{"compound": "Zr2TiNbSi4", "space_group": "Pm", "method": "LAK", "DOS near E_F (about ±0.2 eV) [states/eV per atom]": 0.410}
{"compound": "Ga3VO7", "space_group": "R3m", "method": "r2SCAN50", "calculated minimum vertical band gap [eV]": 8.655}
{"compound": "BaAuSn", "space_group": "P-6m2", "method": "PBEsol", "incompressibility [GPa]": 43}
{"compound": "Hf5Al2N3", "space_group": "R-3m", "method": "r2SCAN", "unit-cell parameter a [angstrom]": 3.175, "c [angstrom]": 50.86, "mass per unit volume [g cm⁻³]": 11.09, "mean NN distance [angstrom]": 2.380, "shortest Hf–X distance (X in the first shell) [angstrom]": 2.234, "longest center-to-vertex distance in the Hf coordination polyhedron [angstrom]": 2.281}
{"compound": "LiGe6", "space_group": "Cmcm", "method": "HSE06", "calculated electronic band gap [eV]": 0.00}
{"compound": "Sr2RhAl", "space_group": "R3m", "method": "PET-OMat-S (machine-learned potential)", "elastic stiffness constant C44 [GPa]": 9.00, "polycrystalline Poisson's ratio ν (Hill average)": 0.314, "longitudinal sound velocity v_l (polycrystalline) [km/s]": 3.598, "transverse sound velocity v_t of the polycrystalline aggregate [km/s]": 1.876, "Debye temperature derived from elastic moduli [K]": 193.8}
{"compound": "VNi", "space_group": "Amm2", "method": "MEAM (force field)", "volume [Å^3/atom]": 12.6}
{"compound": "hexagonal La2O3", "space_group": "P-3m1", "system": "+1.2% shear strain between [0001] and [1-100]", "method": "r2SCAN", "remark": "doubtful", "orientationally averaged effective hole mass (harmonic average) [m0]": 2.054}
{"compound": "Zr4Mg", "space_group": "C2/m", "method": "PBEsol", "formation energy [eV/atom]": 0.05}
{"compound": "Ba6NiZn", "space_group": "P-31c", "method": "PET-OMat-S (machine-learned potential)", "remark": "without LO-TO splitting", "highest Γ-point phonon frequency [cm-1]": 108}
{"compound": "silver(I) dicyanamide", "space_group": "Cmcm", "system": "+2% [001] uniaxial strain, lateral dimensions fixed", "method": "HSE06", "calculated minimum vertical band gap [eV]": 4.434}
{"compound": "K2TeI2Br2", "space_group": "P42/mnm", "method": "HSE06", "mass per unit volume [g cm⁻³]": 3.481, "mean NN distance [angstrom]": 3.064, "unit-cell parameter a [angstrom]": 8.091, "c [angstrom]": 9.029}
{"compound": "Ba2CdN2", "space_group": "I4/mmm", "system": "+0.5% uniaxial strain along [110]", "method": "PBEsol", "remark": "doubtful", "m_e* [m0]": 0.86}
{"compound": "UCo3", "space_group": "R-3m", "method": "r2SCAN-L", "calculated electronic band gap [eV]": 0.00}
{"compound": "MgZn6Te7", "space_group": "R3m", "system": "under biaxial strain of +1.5% in the (11-20) plane", "method": "PET-OMat-S (machine-learned potential)", "volume [Å^3/atom]": 30.8}
{"compound": "Cu2CoAl4", "space_group": "P4/mmm", "method": "HSE06", "DOS near E_F (about ±0.2 eV) [states/eV per atom]": 0.289, "polycrystalline shear modulus in the Voigt-Reuss-Hill approximation [GPa]": 67.60, "E_VRH [GPa]": 172.4, "elastic stiffness constant C11 [GPa]": 246.2, "elastic stiffness constant C12 [GPa]": 39.33, "elastic stiffness constant C13 [GPa]": 94.25}
{"compound": "Zr10CrW", "space_group": "P-1", "system": "under biaxial strain of +1.6% in the (001) plane", "method": "SOGGA", "DOS near E_F (about ±0.4 eV) [states/eV per atom]": 1.418}
{"compound": "Cd2GaBiO6", "space_group": "R3", "method": "MACE-MPA-0 (machine-learned potential)", "remark": "without LO-TO splitting", "highest Γ-point phonon frequency [cm-1]": 577}
{"compound": "cubic perovskite TlNiF3", "method": "r2SCAN0", "largest atomic spin magnetic moment [Bohr magnetons]": 1.831}
{"compound": "Pt2HgSn4", "space_group": "R-3m", "method": "PBEsol", "DOS near E_F (about ±0.2 eV) [states/eV per atom]": 0.341}
{"compound": "Ti7Ni6", "space_group": "R-3m", "method": "MEAM (force field)", "polycrystalline shear modulus in the Voigt-Reuss-Hill approximation [GPa]": 55.80, "E_VRH [GPa]": 148.2, "elastic stiffness constant C11 [GPa]": 253.8, "elastic stiffness constant C12 [GPa]": 116.2, "elastic stiffness constant C13 [GPa]": 84.34, "elastic stiffness constant C33 [GPa]": 223.7}
{"compound": "IrCoZnGa", "space_group": "F-43m", "method": "PBEsol", "incompressibility [GPa]": 219}
{"compound": "NbFe2Al", "space_group": "P4/mmm", "method": "PBEsol", "elastic stiffness constant C13 [GPa]": 124.2, "elastic stiffness constant C33 [GPa]": 396.2, "elastic stiffness constant C44 [GPa]": 96.22, "polycrystalline Poisson's ratio ν (Hill average)": 0.282, "longitudinal sound velocity v_l (polycrystalline) [km/s]": 6.863, "transverse sound velocity v_t of the polycrystalline aggregate [km/s]": 3.784}
{"compound": "La2Ir3CuZn4", "space_group": "P-4m2", "method": "r2SCAN", "volume [Å^3/atom]": 18.4}